Calculated properties

With r²SCAN, we obtain for Zn5La4P (P-3m1) a volume of 25.6 Å3/atom.

With r²SCAN+rVV10, we obtain for Y2ZnAs2Se (P63mc) a volume of 24.0 Å3/atom.

Calculations on NiV2O5 (Cmcm) with r²SCAN+U yield a volume of 11.0 Å3/atom.

With r²SCAN, we obtain for Ni5Sc3La2 (P6_3/mmc) a volume of 20.2 Å3/atom.